First-principles data

Task: estimate the MACE-MPA-0 (machine-learned potential) result for YTi3Al8 (space group R3m).
Answer: E_f -0.4 eV/atom

Q: What does LDA+U give for BeMg4SSe4 (space group #160)?
A: The computed smallest valence-to-conduction band gap at the same k-point is 2.450 eV.

Task: estimate the HSE06 hybrid DFT result for Nb2PdSi2 (space group #71) (uniaxial [100] strain of +1.5%, laterally clamped).
Answer: computed bandgap energy 0.0 eV

Q: What does DFT (PBEsol) give for MgZn3Te4 (space group #6)?
A: The average volume per atom is 29 A^3/atom.